Ge₂Y₂Te₅ (space group P-3m1, #164) was studied in PET-OMat-S (machine-learned potential) (remark: doubtful: it includes the strain energy of another functional's geometry), where its formation energy equals -0.76 eV per atom.